We ran DFT (PBEsol) on a (001)-cut slab of CoTi₂ (slab thickness ca. 10 Å, Miller indices {100} in the underlying cubic lattice, V substitution at the outermost Ti positions) (remark: doubtful) and found that its work function is 3.77 eV.
When the (0001) face of Rh₉TaPu₂ [P-3m1] (6.8 Å thin film) is calculated with DFT-LDA, the work function is 4.35 eV.
We ran HSE12s on the (11-20) face of NiCoMo₂Si₂ [R3m] (7.7 Å thin film) and found that its work function is 4.50 eV.
When a (010)-cut slab of In₅Ag (thickness ~13 Å, Pb replacing the outermost In atoms) is calculated with HSE06 hybrid DFT, the work function is 3.64 eV.